Task: estimate the GGA-PBEsol result for a neutral Pt-on-Cu antisite defect in AgAl9CuPt (P4mm, tetragonal) (supercell size: 48 atoms).
Answer: density of states within about 0.4 eV of the Fermi level 0.300 states/eV per atom

Task: estimate the r2SCAN+rVV10 result for AgMg2Sc3 (P4/mmm, tetragonal).
Answer: density of states within about 0.4 eV of the Fermi level 0.919 states/eV per atom

Q: What does GGA-PBEsol give for the AgAuCoSn2 (11-20) surface (P3m1, trigonal) (t_film = 6.5 Å) (remark: doubtful)?
A: The calculated band gap is 0.00 eV.

Q: What does r²SCAN give for C5Mo4SiW2 (P3m1, trigonal)?
A: The density of states within about 0.4 eV of the Fermi level is 0.322 states/eV per atom.

Q: What does SCAN give for I substituting for S in La3Se2S (P-3m1) (1 in 4)?
A: The density of states within about 0.4 eV of the Fermi level is 0.567 states/eV per atom.

Task: estimate the r²SCAN result for the NbZr2 (0 0 1) surface (P4/nmm, tetragonal) (t_film = 11.3 Å).
Answer: work function 3.24 eV

Task: estimate the LDA result for NiAgBi2 (P-3m1).
Answer: lowest optical phonon at the zone centre (negative if imaginary) 86.50 cm⁻¹

Q: What does r²SCAN give for the AsHf4Ir (1 0 1) surface (P4/mcc, tetragonal) (t_film = 6.3 Å)?
A: The density of states within about 0.2 eV of the Fermi level is 0.848 states/eV per atom.